Compound	Space group	System	Theory	Remark	Surface energy σ [J/m2]
(0001)-oriented Li2Ni2Ga2Ge surface	#160	without spin polarization	r2SCAN	-	0.57
(100)-oriented Pb2WMoO8 surface	#82	-	r2SCAN+rVV10	-	0.64
(010)-oriented Cs2C2O4 surface	#14	-	r2SCAN+rVV10	-	0.29
(001)-oriented HgScInSnS6 surface	#109	-	r2SCAN+rVV10	-	0.46
LaCuOSe	P4/nmm	(103) surface	r2SCAN	-	0.74
(13-41)-oriented Sr15SiO16 surface	#160	-	r2SCAN	may be polar	0.73
BaCuGe	P63/mmc	(10-11) surface	r2SCAN	-	0.75
Li23N8H	P3m1	(11-20) surface	r2SCAN	-	0.88
Y2PtSi6	Cmce	(112) surface	r2SCAN	-	1.44
Ba2Sc2O5	Ima2	(010) surface	r2SCAN	-	1.13
(3-1-24)-oriented NaPb12WS14 surface	#148	-	r2SCAN+rVV10	-	0.40
(112)-oriented MgZr4Pt4Au2Pb4Sn surface	#82	-	r2SCAN+rVV10	may be polar	1.52